Simulation summary

- low quartz (SiO₂), Re_Si, net spin 1 μB at charge 0 and 2 μB at charge -1, in a metastable form at charge -1: HISS mass-weighted lattice relaxation ΔQ between the 0 and -1 charge states 3.14 amu^½ Å, maximum displacement of any atom between the q = 0 and q = -1 geometries 0.34 angstrom
- 4H-SiC [P63mc], interstitial Ti, net spin 1 μB at charge +3 and 2 μB at charge +2: HSE06 mass-weighted lattice relaxation ΔQ between the +3 and +2 charge states 1.09 amu^½ Å, maximum displacement of any atom between the q = +3 and q = +2 geometries 0.12 angstrom
- monoclinic HfO₂, Liᵢ, net spin 0 μB at charge +1 and 1 μB at charge 0: DD-r2SCAN (remark: one charge is never the lowest (negative U)) mass-weighted lattice relaxation ΔQ between the +1 and 0 charge states 2.44 amu^½ Å, maximum displacement of any atom between the q = +1 and q = 0 geometries 0.20 angstrom
- hexagonal GaN, Sc_Ga–v_N, net spin 0 μB at charge +3 and 1 μB at charge +2, in a metastable form at charge +3: HSE06 (remark: the pair isn't bound at some charges) mass-weighted lattice relaxation ΔQ between the +3 and +2 charge states 3.40 amu^½ Å, maximum displacement of any atom between the q = +3 and q = +2 geometries 0.23 angstrom
- beta-Si₃N₄, Si_N–v_N, on the N site with 3 Si neighbours at a mean 1.73 Å and the N site with 3 Si neighbours at a mean 1.74 Å, net spin 0 μB at charge 0 and 1 μB at charge -1, in a metastable form at charge -1: DD-r2SCAN (remark: one charge is never the lowest (negative U)) mass-weighted lattice relaxation ΔQ between the 0 and -1 charge states 1.66 amu^½ Å, maximum displacement of any atom between the q = 0 and q = -1 geometries 0.18 angstrom
- diamond cubic Si, Pd_Si–Hᵢ, net spin 0 μB at charge +1 and 1 μB at charge 0: r2SCAN mass-weighted lattice relaxation ΔQ between the +1 and 0 charge states 1.94 amu^½ Å, maximum displacement of any atom between the q = +1 and q = 0 geometries 0.40 angstrom